{"compound": "RuAl", "space_group": "Pm-3m", "system": "Rh migration by the vacancy mechanism, on Al's site, paired with a vacancy of Al", "method": "optB86b-vdW on r2SCAN geometries", "remark": "the same calculation in r2SCAN missed its lab check; a lower, disordered structure isn't counted; an upper bound; the vacancy wasn't relaxed in its final electronic state", "activation energy of diffusion at a fixed vacancy concentration [eV]": 2.85}
{"compound": "TaN", "space_group": "P-6m2", "system": "Pd migration by the vacancy mechanism, on N's site, paired with a vacancy of N", "method": "r2SCAN meta-GGA", "remark": "this method missed its lab check", "activation energy of diffusion at a fixed vacancy concentration [eV]": 3.13}
{"compound": "Al₃Ru₂", "space_group": "I4/mmm", "system": "vacancy-mediated Ga diffusion, on the Ru sublattice, in a pair with one Ru vacancy", "method": "PBEsol on r2SCAN geometries", "remark": "the same calculation in r2SCAN missed its lab check; an upper bound", "activation energy of diffusion at a fixed vacancy concentration [eV]": 2.90}
{"compound": "CMo", "space_group": "P-6m2", "system": "vacancy-mediated Hf diffusion, on the Mo sublattice, in a pair with one Mo vacancy", "method": "r2SCAN meta-GGA", "remark": "this method missed its lab check", "activation energy of diffusion at a fixed vacancy concentration [eV]": 2.55}
{"compound": "Ti2CN", "space_group": "I41/amd", "system": "Hf migration by the vacancy mechanism, an ordered alloy, on Ti's site, paired with a vacancy of Ti", "method": "optB86b-vdW on r2SCAN geometries", "remark": "the same calculation in r2SCAN missed its lab check", "activation energy of diffusion at a fixed vacancy concentration [eV]": 4.53}
{"compound": "CZr", "space_group": "Fm-3m", "system": "vacancy-mediated Pd diffusion, on the C sublattice, in a pair with one C vacancy", "method": "PBEsol on r2SCAN geometries", "remark": "the same calculation in r2SCAN missed its lab check", "activation energy of diffusion at a fixed vacancy concentration [eV]": 2.86}
{"compound": "AlNi", "space_group": "Pm-3m", "system": "vacancy-mediated Re diffusion, on the Al sublattice, in a pair with one Al vacancy", "method": "optB86b-vdW on r2SCAN geometries", "remark": "the same calculation in r2SCAN missed its lab check; an upper bound", "activation energy of diffusion at a fixed vacancy concentration [eV]": 1.71}
{"compound": "IrO₂", "space_group": "P4₂/mnm", "system": "vacancy-mediated Mn diffusion, on the Ir sublattice, in a pair with one Ir vacancy", "method": "PBEsol on r2SCAN geometries", "remark": "the same calculation in r2SCAN missed its lab check; a saddle isn't fully relaxed; a lower path may be missing", "activation energy of diffusion at a fixed vacancy concentration [eV]": 4.22}
{"compound": "CW", "space_group": "P-6m2", "system": "vacancy-mediated Sb diffusion, on the C sublattice, in a pair with one C vacancy", "method": "optB86b-vdW on r2SCAN geometries", "remark": "the same calculation in r2SCAN missed its lab check", "activation energy of diffusion at a fixed vacancy concentration [eV]": 3.70}
{"compound": "Al₃Sc", "space_group": "Pm-3m", "system": "vacancy-mediated Ca diffusion, on the Al sublattice, in a pair with one Al vacancy", "method": "RPBE on r2SCAN geometries", "remark": "the same calculation in r2SCAN missed its lab check", "activation energy of diffusion at a fixed vacancy concentration [eV]": 0.86}
{"compound": "CHf", "space_group": "Fm-3m", "system": "vacancy-mediated Cd diffusion, on the C sublattice, in a pair with one C vacancy", "method": "r2SCAN meta-GGA", "remark": "this method missed its lab check", "activation energy of diffusion at a fixed vacancy concentration [eV]": 3.73}
{"compound": "AlIr", "space_group": "Pm-3m", "system": "vacancy-mediated Li diffusion, on the Ir sublattice, in a pair with one Ir vacancy", "method": "PBEsol on r2SCAN geometries", "remark": "the same calculation in r2SCAN missed its lab check; may not be converged with the cell's size; an upper bound", "activation energy of diffusion at a fixed vacancy concentration [eV]": 4.73}
{"compound": "HfN", "space_group": "Fm-3m", "system": "Rh migration by the vacancy mechanism, on N's site, paired with a vacancy of N", "method": "r2SCAN meta-GGA", "remark": "this method missed its lab check", "activation energy of diffusion at a fixed vacancy concentration [eV]": 3.25}
{"compound": "Al₂Pt", "space_group": "Fm-3m", "system": "vacancy-mediated Sb diffusion, on the Al sublattice, in a pair with one Al vacancy", "method": "PBEsol on r2SCAN geometries", "remark": "the same calculation in r2SCAN missed its lab check", "activation energy of diffusion at a fixed vacancy concentration [eV]": 0.93}
{"compound": "Al₃Nb", "space_group": "I4/mmm", "system": "vacancy-mediated Ru diffusion, Ru substituting for Al together with an Al vacancy as the initial state, whose lowest-energy solute-vacancy complex places Ru on an Nb site", "method": "RPBE on r2SCAN geometries", "remark": "the same calculation in r2SCAN missed its lab check", "activation energy of diffusion at a fixed vacancy concentration [eV]": 1.14}
{"compound": "NbSi₂", "space_group": "P6₂22", "system": "vacancy-mediated Pt diffusion, on the Nb sublattice, in a pair with one Nb vacancy", "method": "r2SCAN meta-GGA", "remark": "this method missed its lab check; an upper bound", "activation energy of diffusion at a fixed vacancy concentration [eV]": 4.49}
{"compound": "NTa₂", "space_group": "P-31m", "system": "vacancy-mediated Ga diffusion, on the Ta sublattice, in a pair with one Ta vacancy", "method": "PBEsol on r2SCAN geometries", "remark": "the same calculation in r2SCAN missed its lab check", "activation energy of diffusion at a fixed vacancy concentration [eV]": 3.28}
{"compound": "RhSi", "space_group": "Pnma", "system": "vacancy-mediated Al diffusion, substitutional on the Si site, paired with a Si vacancy, b < a < c setting", "method": "optB86b-vdW on r2SCAN geometries", "remark": "the same calculation in r2SCAN missed its lab check", "activation energy of diffusion at a fixed vacancy concentration [eV]": 0.83}
{"compound": "Si₃Ti₅", "space_group": "P6₃/mcm", "system": "vacancy-mediated Y diffusion, on the Ti sublattice, in a pair with one Ti vacancy", "method": "RPBE on r2SCAN geometries", "remark": "the same calculation in r2SCAN missed its lab check; an upper bound", "activation energy of diffusion at a fixed vacancy concentration [eV]": 2.58}
{"compound": "CNb", "space_group": "Fm-3m", "system": "vacancy-mediated Mn diffusion, on the Nb sublattice, in a pair with one Nb vacancy", "method": "r2SCAN meta-GGA", "remark": "this method missed its lab check", "activation energy of diffusion at a fixed vacancy concentration [eV]": 4.37}
{"compound": "MoN", "space_group": "Pnma", "system": "vacancy-mediated Hf diffusion, on the Mo site, paired with a V_Mo, axes b < c < a", "method": "r2SCAN meta-GGA", "remark": "this method missed its lab check; the perfect host can distort, which makes this less sure; a structure wasn't relaxed in its final electronic state", "activation energy of diffusion at a fixed vacancy concentration [eV]": 2.46}
{"compound": "RuSi", "space_group": "Pm-3m", "system": "vacancy-mediated Zn diffusion, on the Si sublattice, in a pair with one Si vacancy", "method": "r2SCAN meta-GGA", "remark": "this method missed its lab check; may not be converged with the cell's size", "activation energy of diffusion at a fixed vacancy concentration [eV]": 2.28}
{"compound": "WSi2", "space_group": "I4/mmm", "system": "Y migration by the vacancy mechanism, on W's site, paired with a vacancy of W", "method": "PBEsol on r2SCAN geometries", "remark": "the same calculation in r2SCAN missed its lab check; may not be converged with the cell's size; an upper bound", "activation energy of diffusion at a fixed vacancy concentration [eV]": 5.86}
{"compound": "C₂SiTi₃", "space_group": "P6₃/mmc", "system": "vacancy-mediated Re diffusion, on the Si sublattice, in a pair with one Si vacancy", "method": "PBEsol on r2SCAN geometries", "remark": "the same calculation in r2SCAN missed its lab check", "activation energy of diffusion at a fixed vacancy concentration [eV]": 0.79}
{"compound": "AlCV₂", "space_group": "P6₃/mmc", "system": "vacancy-mediated Mn diffusion, on the Al sublattice, in a pair with one Al vacancy", "method": "r2SCAN meta-GGA", "remark": "this method missed its lab check", "activation energy of diffusion at a fixed vacancy concentration [eV]": 1.04}
{"compound": "B₂Nb", "space_group": "P6/mmm", "system": "vacancy-mediated Hf diffusion, on the Nb sublattice, in a pair with one Nb vacancy", "method": "RPBE on r2SCAN geometries", "remark": "the same calculation in r2SCAN missed its lab check", "activation energy of diffusion at a fixed vacancy concentration [eV]": 6.04}
{"compound": "Ni₂Si", "space_group": "Pnma", "system": "vacancy-mediated Y diffusion, substitutional on the Ni site, paired with a Ni vacancy, b < a < c setting", "method": "RPBE on r2SCAN geometries", "remark": "the same calculation in r2SCAN missed its lab check; an upper bound", "activation energy of diffusion at a fixed vacancy concentration [eV]": 0.96}
{"compound": "Si₂Zr", "space_group": "Cmcm", "system": "vacancy-mediated La diffusion, substitutional on the Si site, bound to V_Si, lattice parameters c < a < b", "method": "r2SCAN meta-GGA", "remark": "this method missed its lab check", "activation energy of diffusion at a fixed vacancy concentration [eV]": -0.42}
{"compound": "NTi", "space_group": "Fm-3m", "system": "vacancy-mediated Sn diffusion, on the N sublattice, in a pair with one N vacancy", "method": "PBEsol on r2SCAN geometries", "remark": "the same calculation in r2SCAN missed its lab check", "activation energy of diffusion at a fixed vacancy concentration [eV]": 2.85}
{"compound": "Ta2AlC", "space_group": "P63/mmc", "system": "Ge migration by the vacancy mechanism, on Al's site, paired with a vacancy of Al", "method": "RPBE on r2SCAN geometries", "remark": "the same calculation in r2SCAN missed its lab check", "activation energy of diffusion at a fixed vacancy concentration [eV]": 0.48}
{"compound": "CTa", "space_group": "Fm-3m", "system": "vacancy-mediated Be diffusion, on the Ta sublattice, in a pair with one Ta vacancy", "method": "PBEsol on r2SCAN geometries", "remark": "the same calculation in r2SCAN missed its lab check; the lowest pair isn't fully relaxed", "activation energy of diffusion at a fixed vacancy concentration [eV]": 4.40}
{"compound": "Al₃Ni₂", "space_group": "P-3m1", "system": "vacancy-mediated Na diffusion, on the Al sublattice, in a pair with one Al vacancy", "method": "RPBE on r2SCAN geometries", "remark": "the same calculation in r2SCAN missed its lab check; an upper bound", "activation energy of diffusion at a fixed vacancy concentration [eV]": 0.65}